Computed values

crystal & space group & case & functional & result \\
\hline
FrKI2 & R-3m & +3% biaxial strain in the (0001) plane, other dimensions held & DFT-PBEsol & lowest Γ-point phonon frequency excluding acoustic modes (imaginary reported as negative) 41.20 cm-1; one-third of the trace of the high-frequency dielectric tensor 2.889; directionally averaged long-wavelength refractive index 1.700; extraordinary minus ordinary refractive index 0.009 \\
Ba$_{2}$SbH & P4/nmm & - & PET-MAD-S 1.6 (machine-learned potential) & bulk modulus K 31 GPa \\